Simulation summary

[HSE06 hybrid DFT] NaTl2CrCl6 in P-3m1, (10-10) surface, 6.0 Å film: net magnetization = 0.3 μ_B/atom
[r2SCAN meta-GGA] Co7Ni2 (0001) surface in #162, film thickness 12.0 Å: net magnetization = 1.6 μ_B/atom
[r2SCAN meta-GGA] PdNi2 in #71: net magnetization = 0.6 μ_B/atom
[DFT (PBEsol)] SmAsTe in #62: net magnetization = 1.8 μ_B/atom
[HSE06 hybrid DFT] Mn3B2 (101) surface in #127, film thickness 7.7 Å: net magnetization = 1.6 μ_B/atom
[rVV10] VPtSe4 in #12, 2D sheet, 2-layer stack: net magnetization = 0.2 μ_B/atom
[r2SCAN meta-GGA] Ca5Ir3S6O6 in #189: net magnetization = 0.2 μ_B/atom
[DFT (PBEsol)] GdLa2O3 in P-3m1, (10-10) surface, 12.2 Å film: net magnetization = 1.2 μ_B/atom
[HISS] VSiO3, slab model of the (001) surface, ≈10-Å-thick layer with the outermost O substituted by S, indices in the ordered crystal's lattice basis: net magnetization = 0.6 μ_B/atom
[DFT (PBEsol)] schreibersite (Fe2NiP), (100) face, film thickness 8.9 Å: net magnetization = 1.0 μ_B/atom
[r2SCAN meta-GGA] MoCo5 (10-10) surface in #189, film thickness 15.1 Å (remark: doubtful): net magnetization = 1.2 μ_B/atom
[r2SCAN meta-GGA] YMnSiN, slab model of the (100) surface, ≈7-Å-thick layer with the outermost Mn substituted by Co, indices in the ordered crystal's lattice basis: net magnetization = 0.4 μ_B/atom
[DFT (PBEsol)] Mo2IrNiGe2 (001) surface in #115, film thickness 18.9 Å: net magnetization = 0.1 μ_B/atom
[HSE12s] Cs2TlMnCl6 (110) surface in #225, film thickness 7.5 Å: net magnetization = 0.4 μ_B/atom
[HISS] Ti2VSe6 in #12: net magnetization = 0.2 μ_B/atom
[DFT (PBEsol)] IrCo (10-11) surface in #164, film thickness 6.6 Å: net magnetization = 0.9 μ_B/atom
[HSE06 hybrid DFT] Nb2Fe (100) surface in #140, film thickness 6.0 Å: net magnetization = 0.7 μ_B/atom
[r2SCAN meta-GGA] Ti2FeIr (110) surface in #123, film thickness 6.3 Å (remark: doubtful): net magnetization = 0.2 μ_B/atom
[r2SCAN meta-GGA] CeLuGa2O6 in R32: net magnetization = 0.1 μ_B/atom
[DFT (PBEsol)] Hf3MnIr2 (110) surface in #123, film thickness 4.6 Å: net magnetization = 0.3 μ_B/atom
[MS-B86bl] CaMnRhP2 (100) surface in #119, film thickness 3.9 Å: net magnetization = 0.8 μ_B/atom
[HSE06 hybrid DFT] YFe4Si2 in #136: net magnetization = 1.4 μ_B/atom
[r2SCAN meta-GGA] CrMoCN in P-3m1, (11-20) surface, 5.5 Å film (remark: doubtful): net magnetization = 0.2 μ_B/atom
[r2SCAN+rVV10] MgCoO3 (0001) surface in #148, film thickness 13.5 Å: net magnetization = 0.2 μ_B/atom
[r2SCAN meta-GGA] LaFe2AlO6 in #44: net magnetization = 1.0 μ_B/atom
[r2SCAN meta-GGA] MnCu3Al4 in P4/mmm, (110) surface, 8.2 Å film: net magnetization = 0.4 μ_B/atom
[DFT (PBEsol)] CoPt3Cu8Al2 in #6: net magnetization = 0.1 μ_B/atom
[HSE03] Hf2TiCrN4 (100) surface in #119, film thickness 6.6 Å: net magnetization = 0.4 μ_B/atom
[r2SCAN meta-GGA] Co2Fe2PdPtNi2 in #10: net magnetization = 1.5 μ_B/atom
[r2SCAN meta-GGA] K3CrH6 (110) surface in #225, film thickness 11.9 Å: net magnetization = 0.3 μ_B/atom
[DFT (PBEsol)] EuCa6 in R-3: net magnetization = 1.1 μ_B/atom
[DFT-LDA] Cs2IrCl4IBr in #107: net magnetization = 0.1 μ_B/atom